Simulation summary

According to r2SCAN, Mg substituting for Al at the (110) antiphase boundary in cubic RhAl (Pm-3m) (displacement vector 1/2[1-11], after lateral displacement from the ideal structure) has a Bader charge on Mg at the site closest to the fault plane of 1.60 e, a d_min(Mg–X) at the site nearest the fault plane, X = any neighboring atom of 2.627 Å, a Q_Bader(Mg), far from the fault of 1.62 e, a distance between Mg and its closest neighboring atom, far from the fault of 2.623 Å and a V_rel (far from the fault) of 1.7 Å3.
According to r2SCAN on r2SCAN+rVV10 geometries, a surface Mg atom (bonded to 3 F and 3 O; 1.0 Å below the surface's top heavy atom; one of 12 alike) of fluorinated MgO(111), with 13.1 bridging F per nm² has a ground-state partial charge on Mg from Bader analysis of 1.69 e and a net Bader charge of the core-ionized magnesium atom, core-hole charge included of 2.35 e.